DFT results

ScOCl (No. 166) was studied in r2SCAN+rVV10, where its ρ_calc equals 3.29 g/cm3, its energy relative to competing phases equals -55 meV per atom and its atomisation energy per atom equals 6.14 eV atom⁻¹.
LaPtAu (C2/m) was studied in PBE, where its ρ_calc equals 12.66 g/cm3, its energy relative to competing phases equals 8 meV per atom, its atomisation energy per atom equals 5.21 eV atom⁻¹ and its electronic density of states at the Fermi level N(EF) equals 0.56 per eV per atom.
Within r2SCAN, TaCoSi (tantalum cobalt silicide) (No. 62) is found to have a ρ_calc of 11.38 g/cm3, an energy relative to competing phases of -121 meV per atom, an atomisation energy per atom of 6.46 eV atom⁻¹ and an electronic density of states at the Fermi level N(EF) of 0.22 per eV per atom.
Within r2SCAN, EuRh3B2 (europium rhodium boride) (No. 191) is found to have a ρ_calc of 10.03 g/cm3, an energy relative to competing phases of -13 meV per atom, an atomisation energy per atom of 5.82 eV atom⁻¹ and an electronic density of states at the Fermi level N(EF) of 0.42 per eV per atom.